First-principles data

| compound | case | functional | remark | binding energy (positive if bound) relative to 2 free F atoms (charge 0 before and after) [eV] |
|---|---|---|---|---|
| defect complex V_O + 2 F near the heterointerface of an amorphous HfO2 film on amorphous InGa3Zn2O8 | a-InGa3Zn2O8 side of interface 1, d = 1.4 Å | HSE06 | one site in one model; includes a wider rearrangement of the stack; not checked against measurements | 8.45 |